First-principles data

Mn3Ga4 [R-3m] by PET-OMat-S (machine-learned potential) -> shear modulus (Hill average) 35.88 GPa, Young's modulus (Hill average) 91.26 GPa, elastic constant C11 159.3 GPa, elastic constant C12 77.58 GPa, elastic constant C13 30.08 GPa, elastic constant C33 73.29 GPa